O2 as a molecular interstitial in a low-density model of amorphous InGaZnO4 at 5.53 g/cm³, charge -1, as a superoxide ion, with O bonded to In at 2.32 Å, In at 2.36 Å, and O bonded to Zn at 2.22 Å by r2SCAN (remark: a learned potential made the glass) → length of the O-O bond 1.324 Å, highest harmonic wavenumber of the defect with the host atoms frozen 1180 cm^-1, mean atoms-in-molecules (AIM) charge of that oxygen -0.39 e
reaction NH3* + O* → NH2* + OH* on the Ir(211) surface by harmonic transition-state theory on optB88-vdW//rev-vdW-DF2 (remark: the same calculation in rev-vdW-DF2 missed its lab check on barriers; the barrier may be too low, as DFT didn't follow the whole path) → log10(k_f/s⁻¹) at 200 °C, per site at unit coverages 4.9, log10(k_f/s⁻¹) at 300 °C, per site at unit coverages 6.2, log10(k_f/s⁻¹) at 400 °C, per site at unit coverages 7.1, log10 of the reverse rate coefficient in s⁻¹ per surface site at 300 °C, for unit coverages of the reacting species 4.0
amorphous InGaZnO_x (In/Ga/Zn molar ratio 4/2/3), O atom (bonded to 1 In, 1 Ga and 1 Zn; 2.75 Å from the defect) at interstitial H (charge -1; as H on metal; nearest metals Zn at 1.6 Å, Zn at 2.0 Å, Ga at 2.5 Å, In at 3.2 Å and In at 3.2 Å) by LAK on r2SCAN geometries (remark: such values missed their lab check; a learned potential made the glass; usually not the lowest form at this charge) → oxygen-17 quadrupolar coupling C_Q -2.60 MHz
electron-induced dipolar dissociation of gaseous WHF into H⁻ and WF⁺ by ωB97M-V//ωB97X-D3(BJ) (remark: not checked against measurements) → thermodynamic threshold energy at 0 K 10.33 eV
SiF4* on tetragonal MoSi2(110) (Mo/Si termination) by optB88-vdW//rev-vdW-DF2 (remark: the same calculation in rev-vdW-DF2 missed its lab check) → adsorbate binding energy (negative = attractive) -0.35 eV, formation energy referenced to gas-phase HF, SiH4 and H2 -5.71 eV
amorphous In-Ga mixed oxide with a molar In-to-Ga ratio of 1:2, O vacancy (charge +1; the missing O was bonded to 2 Ga; nearest metals Ga at 1.7 Å, Ga at 1.9 Å, Ga at 2.6 Å, In at 3.3 Å and In at 3.6 Å) by r2SCAN (remark: not checked against measurements; a learned potential made the glass; this form is never the stable one in HSE06) → rms width of the whole ESR spectrum from In, Ga and H hyperfine coupling 54.8 mT, standard deviation σ of the entire In, Ga and H hyperfine pattern in ESR after removing the nucleus with the largest contribution 30.1 mT, participation ratio (PR) of the spin density as a fraction of a roughly 180-atom cell 0.044
bare Ta(110), etch step HCl(g) → Cl (on 3 Ta) + H (on 3 Ta) (HCl breaking its H-Cl bond), 1.23 nm² cell by RPBE//r2SCAN+rVV10 (remark: not checked against measurements) → E(product) − E(separated reactants) -2.84 eV
Pt (Fm-3m), O trapped at a vacancy by RPBE on rescaled r2SCAN geometries (remark: not checked against measurements; run without spin, though r2SCAN would give the crystal moments) → log₁₀ c_v for 50% O trapping at 100 °C (c_v in vacancies per host atom) -13.9, log₁₀ c_v for 50% O trapping at 400 °C (c_v in vacancies per host atom) -8.0, log₁₀ c_v for 50% O trapping at 800 °C (c_v in vacancies per host atom) -5.3
[B(C3H2O4)(OH)2]⁻(aq), tetrahedral, singlet, ligand bound by 2 carboxyl O; ligand, in any protonation state: malonate by ωB97M-V/SMD//B3LYP-D4 with no outer waters → net atomic charge of boron from intrinsic atomic orbitals 0.91 e, intrinsic atomic orbital charge on the malonate ligand -1.09 e, average OH ligand charge (IAO) -0.41 e, most positive H atomic charge (IAO) 0.400 e
lead selenide (PbSe) (Fm-3m), (111) coherent twin boundary with an anion twin plane by r2SCAN → expansion normal to the fault plane 0.157 Å
gaseous NbBr, name: niobium monobromide by B2GP-PLYP-D3(BJ)//ωB97X-D3(BJ) (remark: not checked against measurements; a ground state's spin is unsure) → adiabatic electron affinity (AEA) 1.06 eV, anion vertical detachment energy 1.19 eV
amorphous SiO2 with a surface OH density of 4.1 nm⁻², band of the symmetric Si-C stretch of CH3 bonded to Si (mixed with the motion of the slab's own bonds; one mode per cell) at the reacting site before the step O-H* + O-SiMe2(NMe2)* → (O)2SiMe2* + HNMe2 (earlier: SiMe2(NMe2)2 binds at O-H and loses NMe2 as HNMe2), 1.5 nm² per periodic cell by PBEsol (remark: not checked against measurements; one small patch, and a learned potential made the glass; less sure, as it couples to atoms that were held; rough, from few k-points) → per-cell infrared absorption intensity summed over x and y in the surface plane 140 km/mol
ordered Ga0.125Al0.875N (Cm), B(N), at the 4b lattice site of an ordered alloy, surrounded by 3 aluminum and 1 gallium atoms averaging 1.90 Å from the site by DD-RSH-CAM (remark: this charge state isn't settled) → nearest-neighbor B-N distance (charge state +4) 1.49 Å, off-centre displacement of the B atom at charge +4 2.50 Å, nearest-neighbor B-N distance (charge state +3) 1.51 Å, off-centre displacement of the B atom at charge +3 1.84 Å, nearest-neighbor B-Ga distance (charge state +1) 2.11 Å, off-centre displacement of the B atom at charge +1 0.03 Å
Zn/O co-substituted wurtzite Al0.67Sc0.33N (2.08% of cation sites Zn, 2.08% of anion sites O), stress-free, Al31Sc16ZnN47O SQS supercell, one configuration by LDA (remark: the same calculation in r2SCAN+rVV10 missed its lab check) → electronic dielectric constant in the basal plane 5.36, extraordinary component of the high-frequency dielectric tensor, E ∥ c 5.72
gaseous OsO2F, name: fluorodioxoosmium by binary-encounter-Bethe (BEB) theory on Hartree-Fock orbitals with an ωB97M-V threshold (remark: not checked against measurements; its ionization threshold is unsure; Hartree-Fock's electronic state may differ from DFT's) → maximum total ionisation cross section by electron impact 7.31 Å², electron energy at the peak of the ionisation cross section 104 eV
substitutional fluorine impurity (F_O) in amorphous In-Ga-Zn-O of composition In:Ga:Zn = 2:3:1, in place of an O atom that was bonded to two Ga (1.94, 2.06 Å) and two In (2.23, 2.37 Å) by HSE06 (relaxed in HSE06) (remark: a learned potential made the glass; not checked against measurements; one site in one model) → charge-state transition level (+/−) under the CBM -0.77 eV
organosilicate glass (SiCOH) with one methyl group to each Si (modelled as Si22C22O33H66), one HF molecule, at one cell's lowest site, centred 2.61 Å from the nearest atom of the undisturbed glass, closest contact H to O 1.70 Å, at rest by r2SCAN+rVV10 (remark: the glass is a bond-switching model) → molecular Bader charge -0.05 e, intramolecular bond distance 0.954 Å, maximum atomic displacement of the glass 0.19 Å, energy cost of deforming the glass 0.06 eV
gas-phase reaction SnCl3(OMe) → SnHCl3 + HCHO by CCSD(T)//PBE0-D3(BJ) (remark: not checked against measurements) → enthalpy of reaction at 298 K 102.3 kJ/mol
gaseous Ge(NHMe)(NEtMe), name: (ethylmethylamido)(methylamido)germanium by B2GP-PLYP-D3(BJ)//ωB97X-D3(BJ) (remark: not checked against measurements; the ion is at best metastable) → adiabatic electron affinity (AEA) -0.22 eV, anion vertical detachment energy 0.31 eV
clean tungsten (110) surface, reaction HfCp(NMe2)3 → C11H22HfN3* + H* (by C-H scission; HfCp(NMe2)3 = (cyclopentadienyl)tris(dimethylamido)hafnium) at a full inhibitor layer of isopropanol (bound by iPrOH → C3H7O* + ½ H2; 4.0 per nm²), less one molecule per cell,, surface cell area 1.48 nm², p = 10 Pa by transition-state theory on r2SCAN+rVV10 (remark: not checked against measurements; a structure isn't fully relaxed; an unconfirmed saddle; with estimated vibrations) → log10 of the backward rate constant (s⁻¹) at 250 °C 6.8
amorphous InGaZnO_x (In/Ga/Zn molar ratio 2/1/2), Zn atom (bonded to 4 O at 1.89 to 2.13 Å), quenched structure 1, no defects by r2SCAN with semicore states (remark: such values missed their lab check; a learned potential made the glass) → nuclear quadrupole coupling constant C_Q of ⁶⁷Zn 28.2 MHz
gaseous Hf(MeCp)2Me(OMe), name: methoxo(methyl)bis(methylcyclopentadienyl)hafnium by ωB97M-V//ωB97X-D3(BJ) → cation relaxation energy (E_relaxed − E_neutral geometry) -0.44 eV
elementary step SiF3N(CH3)2* → N(CH3)2* + SiF3* on Si-terminated IrSi(011) (b < a < c setting) by rev-vdW-DF2 (remark: this method missed its lab check) → forward activation barrier from the adsorbed reactant 0.21 eV, saddle-point energy with respect to the gaseous reactant -0.77 eV
amorphous Si3N4 with 4.3 NH2 and 4.3 NH per nm², reaction [C5H7O2]* + Mo(C6H6)2 → [C5H7O2]Mo(C6H6)* + C6H6 at a full inhibitor layer of acetylacetone (enol) (bound by Hacac + NH2* → C5H7O2* + NH3; 3.4 per nm²), less one molecule per cell,, 1.16 nm² cell, gas at 10 Pa by transition-state theory on optB88-vdW//r2SCAN+rVV10 (remark: not checked against measurements; a structure isn't fully relaxed; from a constrained structure, not a true saddle; its edge-sharing tetrahedra may be unusually reactive; one patch of a glass that a learned potential made; the slab has a lower form; with estimated vibrations) → log10 of the net turnover frequency in s⁻¹ at 150 °C, neglecting competing reactions -4.7, log10 of the net turnover frequency in s⁻¹ at 250 °C, neglecting competing reactions -3.8, log10 of the net turnover frequency in s⁻¹ at 350 °C, neglecting competing reactions -3.2